Simulation summary

crystal  symmetry  method  remark  result
NbLaSe$_{4}$  P2/c, monoclinic  r2SCAN+D3(BJ)  -  hole effective mass (harmonic mean over directions) 0.438 m0
CdK$_{2}$GeTe$_{4}$  I$\bar{4}$, tetragonal  rMS-RPBEl  -  hole effective mass (harmonic mean over directions) 0.685 m0
TiSi$_{5}$C$_{6}$  P3m1, trigonal  MS-PBEl  -  hole effective mass (harmonic mean over directions) 0.752 m0
Mg$_{2}$Li$_{2}$RbCsO$_{4}$  Cm, monoclinic  TASK  doubtful  hole effective mass (harmonic mean over directions) 3.083 m0
Pt$_{2}$KCs$_{3}$H$_{4}$  P$\bar{4}$m2, tetragonal  WC  doubtful  hole effective mass (harmonic mean over directions) 3.784 m0
LiTeO$_{3}$F  C2/m, monoclinic  MS-B86bl  doubtful  hole effective mass (harmonic mean over directions) 4.662 m0
LaHCl$_{2}$  R3m, rhombohedral  DFT (LDA)  doubtful  hole effective mass (harmonic mean over directions) 2.082 m0
Ca$_{2}$BaCs$_{2}$Se$_{4}$  C2/m, monoclinic  AM05  doubtful  hole effective mass (harmonic mean over directions) 1.394 m0
TaSr$_{2}$RbO$_{5}$  Immm, orthorhombic  DFT-HSE06  doubtful  hole effective mass (harmonic mean over directions) 2.666 m0
TiHf$_{2}$S$_{3}$Se$_{3}$  P3m1, trigonal  r2SCAN+D3(BJ)  -  hole effective mass (harmonic mean over directions) 0.213 m0
SnZnAl$_{2}$N$_{4}$  Pm, monoclinic  TASK  -  hole effective mass (harmonic mean over directions) 0.678 m0
CoP2O6  P-31m  r2SCAN+rVV10  not the ground state; doubtful  hole effective mass (harmonic mean over directions) 6.419 m0
Zn$_{2}$Cd$_{3}$S$_{3}$Se$_{2}$  R3m, rhombohedral  DFT-PBEsol  -  hole effective mass (harmonic mean over directions) 0.247 m0; G$_{VRH}$ 20.95 GPa; Young's modulus E in the Hill approximation 56.56 GPa; elastic stiffness coefficient c$_{11}$ 95.38 GPa; elastic stiffness coefficient c$_{12}$ 47.45 GPa
FrLiHgS2  I-4m2  PBEsol+SOC  -  hole effective mass (harmonic mean over directions) 0.465 m0
Pb4CdSnTe6  P-3m1  DFT-r2SCAN  -  hole effective mass (harmonic mean over directions) 0.167 m0
Cs3SeO4F  P-43m  DFT-r2SCAN  doubtful  hole effective mass (harmonic mean over directions) 2.763 m0
magnesium metagermanate  C2/m, monoclinic  AM05  -  hole effective mass (harmonic mean over directions) 2.872 m0
AuScF$_{4}$  P4/mmm, tetragonal  rev-vdW-DF2  doubtful  hole effective mass (harmonic mean over directions) 3.993 m0
CsLiZnO2  I-4m2  DFT-PBEsol  doubtful  hole effective mass (harmonic mean over directions) 2.066 m0
Au3Al2GaSe6  C2/m  WC  doubtful  hole effective mass (harmonic mean over directions) 0.473 m0
AlIn$_{2}$P$_{2}$As  Cm, monoclinic  DFT-PBEsol  -  hole effective mass (harmonic mean over directions) 0.160 m0; G$_{VRH}$ 33.77 GPa; Young's modulus E in the Hill approximation 86.97 GPa; max. Γ phonon freq. (computed cell) 402.5 cm⁻¹; Poisson's ratio (Voigt–Reuss–Hill average) 0.288; empirically estimated Vickers hardness 5.099 GPa
Cd3Zn3SeTe5  P3m1  DFT-r2SCAN  -  hole effective mass (harmonic mean over directions) 0.289 m0
RhKTe$_{2}$  R$\bar{3}$m, rhombohedral  TM  doubtful  hole effective mass (harmonic mean over directions) 0.596 m0
Al$_{2}$Ga$_{5}$InAs$_{8}$  R3m, rhombohedral  DFT-r2SCAN  -  hole effective mass (harmonic mean over directions) 0.222 m0
BaIn2SnO6  R3  DFT-PBEsol  -  hole effective mass (harmonic mean over directions) 2.423 m0; G$_{VRH}$ 51.20 GPa; Young's modulus E in the Hill approximation 136.0 GPa; elastic stiffness coefficient c$_{11}$ 225.7 GPa; elastic stiffness coefficient c$_{12}$ 111.1 GPa
ZnSeSC$_{2}$O$_{6}$F$_{6}$  R3, rhombohedral  HSE06+D3(BJ)  -  hole effective mass (harmonic mean over directions) 2.740 m0; G$_{VRH}$ 8.54 GPa; Young's modulus E in the Hill approximation 21.13 GPa; max. Γ phonon freq. (computed cell) 1252 cm⁻¹; alloy formation enthalpy from the R$\bar{3}$ parent compounds ZnS$_{2}$C$_{2}$O$_{6}$F$_{6}$ and ZnSe$_{2}$C$_{2}$O$_{6}$F$_{6}$ 1.058 meV atom⁻¹; Poisson's ratio (Voigt–Reuss–Hill average) 0.238
Hg$_{3}$GeS$_{4}$  P1, triclinic  HSE06+D3(BJ)  doubtful  hole effective mass (harmonic mean over directions) 1.448 m0
GaNa$_{2}$LuS$_{4}$  I$\bar{4}$, tetragonal  DFT-PBEsol  doubtful  hole effective mass (harmonic mean over directions) 3.179 m0
GaInCu$_{2}$Te$_{2}$Se$_{2}$  P1, triclinic  DFT-r2SCAN  -  hole effective mass (harmonic mean over directions) 0.179 m0
Hg$_{3}$CdMgTe$_{5}$  R3m, rhombohedral  TASK  -  hole effective mass (harmonic mean over directions) 0.123 m0
Ga$_{3}$InTe$_{2}$S$_{2}$  P3m1, trigonal  r2SCAN+D3(BJ)  -  hole effective mass (harmonic mean over directions) 0.288 m0
ZnSn$_{2}$O$_{2}$Cl$_{2}$  C2/m, monoclinic  rVV10  -  hole effective mass (harmonic mean over directions) 1.060 m0